Calculated properties

At the r²SCAN, against HSE06's band edges level, interstitial Be in Pb5Zr2Ti3O15 (space group Pmm2) shows a defect's deepest level, from the nearer band edge of 0.20 eV.
According to PBEsol, the (10-12) surface of Hf3Ti2Ge3 (space group P63/mcm) has a surface energy of 2.2 J/m2.
According to r2SCAN, Y4N2Se2S (space group No. 12) has a net moment of 0.0 μB/atom.
At the r²SCAN0 level, Mg31CrO32 (space group No. 123) shows an energy of formation of -3.0 eV/atom.
According to r2SCAN, Mn3Co4Si (space group No. 139) has a volume of 11 Å³/atom.
According to r²SCAN+rVV10, Zr2CuGe4 (space group No. 63) has a bulk modulus of 126 GPa.
At the r2SCAN level, the (111) surface plane of Li (space group No. 225) shows a work function of 3.2 eV. As measured, Li (bcc, Im-3m) has a work function of 2.9 eV (polycrystal, field emission).
At the HSE06 level, MnSiF6 (space group No. 148) shows a volume of 13 Å³/atom.
According to r²SCAN+U, CrSO4·3H2O (space group No. 9) has a net moment of 0.0 μB/atom.
At the r2SCAN level, a neutral oxygen vacancy in double perovskite Sr2LuRuO6 (O-rich growth conditions) shows a defect formation energy of 4.2 eV.
At the PET-MAD level, Hf5Ge4 (space group No. 62) (temperature: 1200) shows a difference between the largest and the smallest expansion along the cell's axes, from 300 K to 1200 K, in dynamics under a universal potential of 1.2 10⁻⁶/K.
At the r2SCAN level, Mg3HfCu8 (space group P3m1) shows a shear modulus of 47 GPa and a Young's modulus of 125 GPa.